Simulation summary

## AcAgTeO6 (space group P312, trigonal)
SevenNet-l3i5 (machine-learned potential) results
atomic volume: 15.2 Å³/atom

## InBi4Se7 (space group P-3m1, trigonal), -2% biaxial strain in the (0001) plane
rVV10 results
atomic volume: 29.0 Å³/atom

## BaCaSeTe (space group P2_1/m, monoclinic), Pm order with 50% unlike pairs
DFT (r2SCAN) results
atomic volume: 34.5 Å³/atom

## SrScPt2Ga2 (space group P-3m1)
HSEsol results
atomic volume: 20.2 Å³/atom